Simulation summary

compound, symmetry, measured, functional, result
Ba4InReO8, Cmmm, -, HSE06, calculated minimum direct band gap 1.58 eV
NaAgV2O4F4, P2/c, -, HSE06, calculated minimum direct band gap 3.15 eV; calculated electronic band gap E_g with SOC included 3.07 eV
monoclinic MnSb2S4, C2/m, "MnSb2S4 (phase not stated): band gap = 1.0 eV (600 to 750 K, thermal gap, electrical conductivity)", HSE06, calculated minimum direct band gap 2.07 eV; calculated electronic band gap E_g with SOC included 1.77 eV
CaLaPS, R3m, -, HSE06, calculated minimum direct band gap 1.82 eV; calculated electronic band gap E_g with SOC included 1.42 eV